DFT results

180° domain wall parallel to (10-10) in Zn0.833Ca0.167O (wurtzite, P6_3mc), IDB* zigzag wall, one random alloy configuration, 216-site supercell | LDA on r²SCAN+rVV10 geometries (remark: not checked against measurements; the path didn't fully converge) | mean Eb for domain wall motion by one step, wall kept flat: 219 mJ/m²